Computed values

crystal; system; theory; remark; result
amorphous In-Ga-Zn oxide (In:Ga:Zn = 5:1:6); "O atom (bonded to 2 In, 1 Ga and 1 Zn; 2.96 Å from the defect) at interstitial H (charge -1; as H on metal; nearest metals Zn at 1.7 Å, Zn at 1.8 Å, Zn at 2.7 Å, Zn at 3.1 Å and Zn at 3.2 Å)"; HSE06 on r²SCAN geometries; "such values missed their lab check; a learned potential made the glass; usually not the lowest form at this charge"; ¹⁷O QCC (C_Q) -2.78 MHz
amorphous InGaZnO4 of low density (4.75 g/cm³); "O atom (bonded to 2 In and 1 Ga; 3.16 Å from the defect) at an O vacancy (charge +2; the missing O was bonded to 2 In and 1 Zn; nearest metals In at 2.5 Å, Zn at 2.6 Å, In at 2.7 Å, Ga at 3.3 Å and Ga at 3.6 Å)"; HSE06 on r²SCAN geometries; "such values missed their lab check; a learned potential made the glass; the structure isn't a minimum in HSE06; includes a lasting rearrangement of the glass"; ¹⁷O QCC (C_Q) 5.62 MHz
amorphous In-Zn oxide (In:Zn = 5:1); "O atom (bonded to 2 In and 2 Zn; 3.03 Å from the defect) at an O vacancy (charge 0; the missing O was bonded to 4 In; nearest metals In at 1.8 Å, In at 2.0 Å, In at 2.8 Å, In at 2.8 Å and In at 3.7 Å)"; HSE06 on r²SCAN geometries; "such values missed their lab check; a learned potential made the glass; the structure isn't a minimum in HSE06; it may ionize in a larger cell; includes a lasting rearrangement of the glass"; ¹⁷O QCC (C_Q) -1.96 MHz
non-crystalline In–Ga–Zn oxide with [In]:[Ga]:[Zn] = 4:2:3; O atom (bonded to 2 In and 1 Zn at 1.91 to 2.12 Å), undefected host, quenched structure no. 5; LAK on r²SCAN geometries; "such values missed their lab check; a learned potential made the glass"; ¹⁷O QCC (C_Q) 4.59 MHz
non-crystalline In–Ga–Zn oxide with [In]:[Ga]:[Zn] = 1:1:4; "O atom (bonded to 1 In, 1 Ga and 1 Zn; 3.46 Å from the defect) at interstitial H (charge -1; as H on metal; nearest metals In at 1.8 Å, In at 2.0 Å, Zn at 3.0 Å, Zn at 3.0 Å and Zn at 3.2 Å)"; HSE06 on r²SCAN geometries; "such values missed their lab check; a learned potential made the glass; usually not the lowest form at this charge; includes a lasting rearrangement of the glass"; ¹⁷O QCC (C_Q) 5.08 MHz
Ga₂O₃ (amorphous); O atom (bonded to 3 Ga at 1.82 to 1.97 Å), undefected host, quenched structure no. 1; r2SCAN; "such values missed their lab check; a learned potential made the glass"; "¹⁷O QCC (C_Q) 5.26 MHz; quadrupole asymmetry parameter η 0.67"
amorphous Ga-Zn oxide (Ga:Zn = 5:1); "O atom (bonded to 3 Ga; 3.52 Å from the defect) at interstitial H (charge -1; as a hydroxyl; nearest metals Ga at 2.3 Å, Zn at 2.8 Å, Ga at 3.0 Å, Ga at 3.1 Å and Ga at 3.1 Å)"; r2SCAN; "such values missed their lab check; a learned potential made the glass; metals trap two of the electrons, and in HSE06 such forms are almost never as stable as charge +1"; "¹⁷O QCC (C_Q) 6.11 MHz; quadrupole asymmetry parameter η 0.13"
amorphous In-Ga oxide (In:Ga = 1:2); O atom (bonded to 3 Ga at 1.88 to 1.96 Å), defect-free, quenched sample 1; r²SCAN with semicore states; "such values missed their lab check; a learned potential made the glass"; ¹⁷O QCC (C_Q) 6.14 MHz